ThRhAl (10-10) [P-62m, no. 189], film thickness 18.4 Å
functional: LDA
work function: 3.2 eV

Si2CGe [Pmc21, no. 26]
functional: PBE
electronic density of states near the Fermi level (within about 0.4 eV): 0.111 states/eV per atom

CuSnO2 [P4mm], sheet, 3 layers
functional: LDA
remark: doubtful
work function: 4.9 eV

c-silicon (1 1 1), H-terminated 15.7 Å slab
functional: r2SCAN
valence band maximum below the vacuum level: 4.9 eV

In2SeS [P63mc, no. 186]
functional: LAK
computed bandgap: 1.3 eV

Hf2ZrTi3C2N4 [Amm2, no. 38]
functional: PET-OMat-S (machine-learned potential)
heat of formation: -1.5 eV atom⁻¹

BaCaAu2Si2 [Pmm2], neutral N interstitial, 24-atom cell
functional: LDA
electronic density of states near the Fermi level (within about 0.4 eV): 0.494 states/eV per atom

GaAl3N2As2 [R3m, no. 160], S substituting for N (S_N) (next to 3 Al and 1 Ga), substituted fraction x = 1/8
functional: PET-OMAD-S (machine-learned potential)
ΔE_sub: -0.3 eV

Hf5CN4 [Immm, no. 71], Cl substituting for N (Cl_N) (site 2 of 2), x_Cl = 12.5%
functional: PBEsol
a-axis lattice constant: 3.235 angstrom
lattice constant b: 4.587 angstrom
lattice constant c: 16.26 angstrom
mean dopant-site bond length (CN = 6): 2.519 angstrom
per-atom volume change ΔV/V0: 4.916 %

SnO2 (tin dioxide) [P3221, no. 154], (0001) facet, film thickness 10.4 Å
functional: r2SCAN
average nearest-neighbor distance ⟨dNN⟩: 1.941 angstrom
film thickness t from the outermost nuclear positions: 8.175 angstrom
shortest interatomic distance d_min: 1.919 angstrom

Sb2O3 (antimony trioxide) [P21/c, no. 14]
functional: rSCAN
remark: doubtful: it includes the strain energy of another functional's geometry
heat of formation: -1.5 eV atom⁻¹
measured: Sb2O3 (phase not stated): formation enthalpy = -165.4 kcal/mol (291 K)

ScGaN2 [P3m1, no. 156]
functional: PBEsol
computed bandgap: 2.0 eV

Ag4AlIn3 [P-6m2]
functional: PET-OMAD-S (machine-learned potential)
G_VRH: 19.61 GPa
VRH Young's modulus: 54.02 GPa
C11: 85.44 GPa
C12: 62.45 GPa
C13: 58.55 GPa
C33: 149.8 GPa

Ti3Nb2N5 (0 0 1) [Immm, no. 71], film thickness 15.2 Å
functional: r²SCAN+rVV10
electronic density of states near the Fermi level (within about 0.2 eV): 0.468 states/eV per atom

WZ aluminum arsenide (11-20), film thickness 6.0 Å
functional: PBE+D3(BJ)-ATM
EA: 4.4 eV
measured: AlAs (zincblende, F-43m): electron affinity = 3.5 eV (298 K)

Ge2SeTe [Cm], (010) surface, 8.1 Å film
functional: r2SCAN
valence band maximum below the vacuum level: 5.1 eV